DFT results

Crystal; Space group; Theory; Directionally averaged Drude plasma energy [eV]
SnGa4; R-3m, no. 166; r2SCAN+rVV10, from the Fermi surface; 10.32